First-principles data

With BLYP, we obtain for L12 CrPd3 (+2.25% shear deformation between [110] and [001]) (remark: not the ground state) a density of states N(E) averaged over approximately EF ± 0.2 eV of 1.601 states/eV per atom, an average Fermi velocity of 2.377 10⁵ m/s, a DOS spin polarization near EF of 51.25 %, a highest spin magnetic moment among all atomic sites of 3.113 μB, a ΔE vs. the undeformed cell of 1.592 meV/atom and a shear stress τ of 1.429 GPa. Calculations on NiAs-type ScTe (+2% [1-100] uniaxial strain, lateral dimensions fixed) with LDA yield a density of states N(E) averaged over approximately EF ± 0.2 eV of 0.808 states/eV per atom, a ΔE vs. the undeformed cell of 3.359 meV/atom and a uniaxial stress σ (positive in tension) of 2.023 GPa. Calculations on Rh3Zn2In [P4/mmm, No. 123] with HSE12s yield a density of states N(E) averaged over approximately EF ± 0.2 eV of 0.294 states/eV per atom. With PBEsol, we obtain for MnP-type WP [Pnma, No. 62] (+2% (010) biaxial strain) a density of states N(E) averaged over approximately EF ± 0.2 eV of 0.487 states/eV per atom, a ΔE vs. the undeformed cell of 17.07 meV/atom and a direction-averaged in-plane stress σip (positive for tension) of 9.149 GPa. With LDA, we obtain for AlSe [Fm-3m, No. 225] (lattice parameters set to InSe values) a density of states N(E) averaged over approximately EF ± 0.2 eV of 0.538 states/eV per atom and an average Fermi velocity of 7.544 10⁵ m/s. Calculations on NbMnRuIr [F-43m, No. 216] (+1% (111) biaxial strain) with r2SCAN yield a density of states N(E) averaged over approximately EF ± 0.2 eV of 0.179 states/eV per atom, an average Fermi velocity of 4.972 10⁵ m/s, a DOS spin polarization near EF of 0.38 %, a highest spin magnetic moment among all atomic sites of 4.061 μB, a ΔE vs. the undeformed cell of 4.162 meV/atom and a direction-averaged in-plane stress σip (positive for tension) of 4.353 GPa. Calculations on Sc3As2 [R-3m, No. 166] with SCAN yield a density of states N(E) averaged over approximately EF ± 0.2 eV of 0.802 states/eV per atom. With HSE06, we obtain for TaPb2CGe2 [I-4m2, No. 119] a density of states N(E) averaged over approximately EF ± 0.2 eV of 0.381 states/eV per atom.